Calculated properties

When Ni7Co (space group #225) (-1% isotropic strain within the (001) plane) is calculated with MACE-MPA-0 (machine-learned potential), the average volume per atom is 10.8 Å³/atom.